First-principles data

crystal, case, functional, remark, result
perovskite phase of SrTiO3, "(110) thin film, +3% in-plane biaxial strain, Cc symmetry", r2SCAN+rVV10, not checked against measurements, relative contribution of O orbitals to the VB edge 0.98; titanium character of the conduction-band-edge states 0.91; oxygen character of the conduction-band-edge states 0.07
rutile cell of 8 TiO2 formula units with substitution of 1 Al for Ti and 1 F for O, "most stable configuration found, (110)-oriented film, 0% in-plane biaxial strain, Cm symmetry", r2SCAN+rVV10, not checked against measurements, relative contribution of O orbitals to the VB edge 0.96; titanium character of the conduction-band-edge states 0.93; oxygen character of the conduction-band-edge states 0.06
rock-salt-structured MgO with Mg-site Be substitution (2 in 16 f.u.), "+1% biaxially strained (111) film, modeled by one quasi-random P1 supercell", r2SCAN+rVV10, not checked against measurements, relative contribution of O orbitals to the VB edge 0.97; oxygen character of the conduction-band-edge states 0.50; magnesium character of the conduction-band-edge states 0.40; beryllium character of the conduction-band-edge states 0.10
rutile TiO2 with 7 Sn for Ti in 8 formula units, "one quasi-random cell, stress-free, space group Immm", r2SCAN+rVV10, not checked against measurements, relative contribution of O orbitals to the VB edge 1; tin character of the conduction-band-edge states 0.51; oxygen character of the conduction-band-edge states 0.46
superlattice of alternating rutile TiO2 and GeO2 layers in the (001) orientation, "1 and 3 cation planes in turn, stress-free, space group Cmmm", r2SCAN+rVV10, not checked against measurements, relative contribution of O orbitals to the VB edge 1; titanium character of the conduction-band-edge states 0.79; germanium character of the conduction-band-edge states 0.16; oxygen character of the conduction-band-edge states 0.05
"(In, Cl) co-doped anatase TiO2 (1 In_Ti + 1 Cl_O in 8 f.u.)", "lowest-energy config. found, stress σ = 0, s.g. P1", r2SCAN+rVV10, not checked against measurements; functionals give different forms of the anatase cell, relative contribution of O orbitals to the VB edge 0.75; relative contribution of Cl orbitals to the VB edge 0.21; titanium character of the conduction-band-edge states 0.96
anatase-phase TiO2 with 2 Sr substituted for Ti and 2 O atoms removed in a cell of 8 formula units, "space group P-1, lowest-energy configuration sampled, fully relaxed at zero pressure", r2SCAN+rVV10, not checked against measurements; the anatase cell is probably only metastable; the anatase cell is partly reconstructed, relative contribution of O orbitals to the VB edge 0.90; relative contribution of Ti orbitals to the VB edge 0.06; titanium character of the conduction-band-edge states 0.97
"F-doped, Ti-deficient anatase TiO2 (4 F_O + 1 V_Ti in 16 f.u.)", "lowest-energy config. found, stress σ = 0, s.g. C2", r2SCAN+rVV10, not checked against measurements, relative contribution of O orbitals to the VB edge 0.95; titanium character of the conduction-band-edge states 0.97
r-TiO2 (rutile phase), "(100) film strained 50% of the way to the lattice of MoO2, space group Pnnm", r2SCAN+rVV10, not checked against measurements, relative contribution of O orbitals to the VB edge 0.93; relative contribution of Ti orbitals to the VB edge 0.07; titanium character of the conduction-band-edge states 0.94; oxygen character of the conduction-band-edge states 0.06
"(La, F) co-doped anatase TiO2 (1 La_Ti + 1 F_O in 8 f.u.)", "most stable of the configurations tested, unstressed, monoclinic Cm", r2SCAN+rVV10, not checked against measurements; functionals give different space groups, relative contribution of O orbitals to the VB edge 0.94; titanium character of the conduction-band-edge states 0.98
anatase cell of 8 TiO2 units with 3 of its titanium atoms replaced by tin, "one SQS supercell relaxed to zero stress, P2 symmetry", r2SCAN+rVV10, not checked against measurements, relative contribution of O orbitals to the VB edge 0.96; titanium character of the conduction-band-edge states 0.98
Ruddlesden-Popper Ca2ZrO4, "(001) film at -2% biaxial strain, space group Pbca", r2SCAN+rVV10, not checked against measurements, relative contribution of O orbitals to the VB edge 0.94; relative contribution of Ca orbitals to the VB edge 0.05; zirconium character of the conduction-band-edge states 0.75; calcium character of the conduction-band-edge states 0.18; oxygen character of the conduction-band-edge states 0.07
"Gd-doped, O-deficient anatase TiO2 (2 Gd_Ti + 1 V_O in 16 f.u.)", "lowest-energy config. found, stress σ = 0, s.g. P1", r2SCAN+rVV10, not checked against measurements; the anatase cell is probably only metastable; 4f levels left out, relative contribution of O orbitals to the VB edge 0.94; titanium character of the conduction-band-edge states 0.96
anatase TiO2 with 1 Sr for Ti and 2 F for O in 8 formula units, "lowest arrangement found, stress-free, space group P-42m", r2SCAN+rVV10, not checked against measurements, relative contribution of O orbitals to the VB edge 0.92; relative contribution of F orbitals to the VB edge 0.05; titanium character of the conduction-band-edge states 0.98
Zr-substituted Ruddlesden-Popper Sr3Ti2O7 (1 Zr on Ti sites per 2 f.u.), "C2 space group, no applied stress", r2SCAN+rVV10, not checked against measurements, relative contribution of O orbitals to the VB edge 0.98; titanium character of the conduction-band-edge states 0.95
perovskite SrTiO3 with 3 Ba for Sr in 4 formula units, "lowest arrangement found, (001) film at -2% biaxial strain, space group P4mm", r2SCAN+rVV10, not checked against measurements; for one orientation of the dopants, relative contribution of O orbitals to the VB edge 0.99; titanium character of the conduction-band-edge states 0.96
"(Al, Cl) co-doped anatase TiO2 (2 Al_Ti + 2 Cl_O in 8 f.u.)", "space group P-1, lowest-energy configuration sampled, fully relaxed at zero pressure", r2SCAN+rVV10, not checked against measurements, relative contribution of O orbitals to the VB edge 0.67; relative contribution of Cl orbitals to the VB edge 0.30; titanium character of the conduction-band-edge states 0.97
perovskite phase of KTaO3, "stress-free, space group Pm-3m", r2SCAN+rVV10, not checked against measurements, relative contribution of O orbitals to the VB edge 1; tantalum character of the conduction-band-edge states 0.94
anatase cell of 8 TiO2 units with 1 of its titanium atoms replaced by silicon, Cm phase under -2% (101) epitaxial strain, r2SCAN+rVV10, not checked against measurements, relative contribution of O orbitals to the VB edge 0.95; relative contribution of Ti orbitals to the VB edge 0.05; titanium character of the conduction-band-edge states 0.97
rocksalt MgO/BeO (110) superlattice, "4 + 2 cation layers per period, relaxed at zero stress, P21", r2SCAN+rVV10, not checked against measurements, relative contribution of O orbitals to the VB edge 0.97; oxygen character of the conduction-band-edge states 0.54; magnesium character of the conduction-band-edge states 0.36; beryllium character of the conduction-band-edge states 0.10
Ca-alloyed SrTiO3 perovskite with 2 Ca on the Sr sublattice per 8 formula units, "one quasi-random cell, stress-free, space group Pmm2", r2SCAN+rVV10, not checked against measurements, relative contribution of O orbitals to the VB edge 0.97; titanium character of the conduction-band-edge states 0.94
rutile-type TiO2 with 1 substitutional Sc on the Ti sublattice and 1 interstitial H per 8-formula-unit cell, "lowest-energy config. found, stress σ = 0, s.g. P1", r2SCAN+rVV10, not checked against measurements, relative contribution of O orbitals to the VB edge 0.97; titanium character of the conduction-band-edge states 0.95
perovskite-type SrTiO3 co-doped on the Ti sublattice with 1 Sc and 1 Ta per 8 formula units, "lowest-energy config. found, stress σ = 0, s.g. P1", r2SCAN+rVV10, not checked against measurements; functionals give different space groups, relative contribution of O orbitals to the VB edge 0.97; titanium character of the conduction-band-edge states 0.81; tantalum character of the conduction-band-edge states 0.13
rutile TiO2 with 2 Al for Ti and 1 O vacancy in 8 formula units, "lowest arrangement found, (100) film at -1% biaxial strain, space group P1", r2SCAN+rVV10, not checked against measurements, relative contribution of O orbitals to the VB edge 0.97; titanium character of the conduction-band-edge states 0.88; oxygen character of the conduction-band-edge states 0.09
perovskite phase of BaSnO3, "(111)-oriented film under -2% biaxial strain, space group R-3m", r2SCAN+rVV10, not checked against measurements, relative contribution of O orbitals to the VB edge 0.99; tin character of the conduction-band-edge states 0.70; oxygen character of the conduction-band-edge states 0.30
Sn-alloyed CaTiO3 perovskite with 2 Sn on the Ti sublattice per 8 formula units, "one SQS supercell relaxed to zero stress, P21 symmetry", r2SCAN+rVV10, not checked against measurements, relative contribution of O orbitals to the VB edge 0.95; titanium character of the conduction-band-edge states 0.95
rutile TiO2 supercell (8 formula units) with 1 Bi and 1 Ta substituting for Ti atoms, "most stable of the configurations tested, unstressed, monoclinic Cm", r2SCAN+rVV10, not checked against measurements, relative contribution of O orbitals to the VB edge 0.59; relative contribution of Bi orbitals to the VB edge 0.26; relative contribution of Ti orbitals to the VB edge 0.14; titanium character of the conduction-band-edge states 0.88; tantalum character of the conduction-band-edge states 0.06; oxygen character of the conduction-band-edge states 0.05
rutile TiO2 with 6 Ti replaced by Hf in a supercell of 8 formula units, "single SQS, zero stress, space group Cm", r2SCAN+rVV10, not checked against measurements, relative contribution of O orbitals to the VB edge 0.99; titanium character of the conduction-band-edge states 0.85; oxygen character of the conduction-band-edge states 0.09; hafnium character of the conduction-band-edge states 0.06
rutile cell of 8 TiO2 formula units with substitution of 1 Lu for Ti and 1 F for O, "lowest-energy configuration found, zero stress, space group Imm2", r2SCAN+rVV10, not checked against measurements; 4f levels left out, relative contribution of O orbitals to the VB edge 0.97; titanium character of the conduction-band-edge states 0.93; oxygen character of the conduction-band-edge states 0.06
rutile TiO2 supercell (8 formula units) with 4 Sc and 4 Ta substituting for Ti atoms, "space group P-421m, lowest-energy configuration sampled, fully relaxed at zero pressure", r2SCAN+rVV10, not checked against measurements, relative contribution of O orbitals to the VB edge 1; tantalum character of the conduction-band-edge states 0.67; scandium character of the conduction-band-edge states 0.23; oxygen character of the conduction-band-edge states 0.09
superlattice of alternating rutile TiO2 and SnO2 layers in the (001) orientation, "3 and 1 cation planes in turn, stress-free, space group Imma", r2SCAN+rVV10, not checked against measurements, relative contribution of O orbitals to the VB edge 0.99; titanium character of the conduction-band-edge states 0.82; oxygen character of the conduction-band-edge states 0.09; tin character of the conduction-band-edge states 0.09
perovskite phase of BaZrO3, "SG I4/mcm, σ_ij = 0", r2SCAN+rVV10, not checked against measurements; its symmetry isn't settled, relative contribution of O orbitals to the VB edge 0.99; zirconium character of the conduction-band-edge states 0.89; barium character of the conduction-band-edge states 0.07